Computed values

1. BaCaCuZn4Ge3 [Pmm2], 1 + 1 superlattice: r2SCAN crystallographic density D_x 6.062 g cm⁻³, avg. NN distance r_NN 2.676 Å, lattice constant a 4.280 Å, length of lattice vector b 4.283 Å, c lattice constant 10.76 Å, average distance from Ca to its 16 nearest neighbors 3.318 Å
2. SrPt2SnSi [P4/nmm]: r2SCAN crystallographic density D_x 10.14 g cm⁻³, avg. NN distance r_NN 2.671 Å, lattice constant a 4.430 Å, c lattice constant 10.42 Å, average distance from Sn to its 4 nearest neighbors 2.772 Å